Ca₂Pt₃CuAl₄ in P4̄m2, no. 115 was studied in r2SCAN, where its formation energy equals -0.92 eV/atom.
MgCoRu₂C in P4/mmm, no. 123 was studied in r2SCAN, where its DOS at the Fermi level equals 0.70 per eV per atom.
Ca₃BN₂I₃ in R32, no. 155 was studied in r²SCAN+rVV10, where its average Bader volume per Ca atom equals 14.1 Å3, its average Bader volume per B atom equals 3.5 Å3, its average Bader volume per N atom equals 21.6 Å3 and its average Bader volume per I atom equals 51.6 Å3.
TiNbO4 in I41md was studied in r²SCAN+U, where its largest local spin moment inside an integration sphere equals 0.65 Bohr magnetons and its relative energy of the lowest-lying non-altermagnetic spin structure (lowest altermagnet taken as zero) equals -15 meV per magnetic atom.
Within r²SCAN+U, Ba₄Mn₃AmO₁₂ in R3̄m, no. 166 is found to have an in-plane electron effective mass m*ab of 21 m_e.
Pt in I4/mmm was studied in r2SCAN, where its reflectance at 450 nm equals 75 %, its reflectance at 550 nm equals 79 %, its reflectance at 633 nm equals 83 % and its reflectance at 650 nm equals 84 %.
Within r2SCAN, Co2FeSe4 in Cm is found to have a NN Co–Se separation of 2.37 Å and a NN Fe–Se separation of 2.47 Å.
Ca₂ScAlSe₅ in Cmc2₁, no. 36 was studied in r2SCAN, where its hole mass parallel to the c-axis equals 0.89 m_e, its mh* (∥ a) equals 1.1 m_e and its hole mass along the b-axis equals 1.5 m_e.
Within r²SCAN+U, RbK₄Np₃O₁₂ in I4/mmm, no. 139 is found to have an average Bader volume per Rb atom of 21.1 Å3, an average Bader volume per K atom of 20.0 Å3, an average Bader volume per Np atom of 14.0 Å3 and an average Bader volume per O atom of 16.2 Å3.
Within r2SCAN, Zr2Ni6Ge in P-3m1 is found to have a lightness in the CIE L*a*b* color space of 82, a CIE a* of -2, a yellowness (b*) of 6 and a C* (CIELAB color) of 6.
Within r2SCAN, ordered Mg₁.₅Zn₀.₅Pt in Cmmm, no. 65 is found to have an atomic volume of 16.0 Å³ per atom.
Zn₃Ga₅ in R3̄m, no. 166 was studied in r2SCAN, where its atomic volume equals 16.7 Å³ per atom.
Cs₂InVBr₆ in Fm3̄m, no. 225 was studied in r²SCAN+U+rVV10, where its E(VB) − E(VB−1) in the spin channel of the valence-band maximum equals 0.60 eV.
PrCuIn in P6̄2m, no. 189 was studied in r2SCAN, where its Im ε_inter at ħω = 3 eV equals 17 and its Im ε_inter at ħω = 5 eV equals 7.2.
NbMnGaC in P3̄m1, no. 164 was studied in r2SCAN, where its real part of the dielectric constant at a wavelength of 633 nm equals 6.4 and its imaginary dielectric function ε2(633 nm) equals 22.
K₂PuHfO₆ in Fm3̄m, no. 225 was studied in r2SCAN, where its electron band mass equals 12.00 m_e.
Sc2TiPd3 in Cmmm was studied in r2SCAN, where its NN Ti–Pd separation equals 2.62 Å and its NN Sc–Pd separation equals 2.80 Å.
cubic barium zirconate in Pm3̄m, no. 221 was studied in r2SCAN, where its barium 5p occupation number per atom equals 5.9, its band center ε_5p − E_VBM of occupied Ba states equals -10.63 eV, its zirconium 4d occupation number per atom equals 1.8, its band center ε_4d − E_VBM of occupied Zr states equals -2.70 eV, its oxygen 2p occupation number per atom equals 5.1 and its band center ε_2p − E_VBM of occupied O states equals -1.66 eV.
Within r2SCAN, HfVCr₄ in F4̄3m, no. 216 is found to have a real part of the dielectric constant at a wavelength of 633 nm of -0.72 and an imaginary dielectric function ε2(633 nm) of 54.
ScPt₂Cu in P4/mmm, no. 123 was studied in r2SCAN, where its atomic volume equals 15.1 Å³ per atom.
Within r2SCAN, GdPtF7 in P21/c is found to have a stiffness matrix element C46 of -20.5 GPa.
Within r²SCAN+rVV10 shifted to the HSE06 gap, CeOAt in P4/nmm, no. 129 is found to have a refractive index in the long-wavelength limit of 2.06, an ion-clamped dielectric constant of 4.23, a n at 589 nm of 2.10, a Δn (long-wavelength limit) of 0.088, an optical birefringence at 589 nm of 0.096 and an Abbe number (νd) of 36.
Within r²SCAN+rVV10, K₃Tl₃CaBr₈ in R3̄m, no. 166 is found to have a principal component of the electric field gradient at the calcium site of 0.031 ×10²¹ V/m², a quadrupole asymmetry parameter for calcium of 0.00, a modulus of the calcium nuclear quadrupole coupling e²Qq/h of 0.031 MHz and a max. NQR freq. (Ca) of 0.007 MHz.
SrMgF4 in P21/c was studied in HSE06, where its calculated band-gap energy equals 9.01 eV.